First-principles data

Si2CN4 (Aea2), Zn in an interstitial position (Zn_i); r²SCAN (remark: this charge state isn't settled); nearest-neighbour Zn–C distance, charge state -1 2.08 Å; nearest-neighbour Zn–C distance, charge state -2 1.93 Å; nearest-neighbour Zn–C distance, charge state -3 1.94 Å